Computed values

According to PBEsol, Sr2HfRuO6 (space group I4/m) (remark: doubtful: it includes the strain energy of another functional's geometry) has an energy of mixing from SrRuO3 and SrHfO3 in the I4/mcm structure of -5.809 meV/atom.